r²SCAN predicts that orthorhombic CaMg4Cu [Pmma, orthorhombic] has a CIELAB lightness of 92, an a* of -1, a color parameter b* of 0.00 and a C* (CIELAB color) of 1.
r²SCAN gives tetragonal Sr2Ag3InSn4 [P-4m2, tetragonal] a volume-normalized absorption cross section of a small nanosphere in water (400–700 nm) of 15 μm²/μm³ and a volume-normalized absorption cross section of a small nanosphere in water (700–1350 nm) of 6.6 μm²/μm³.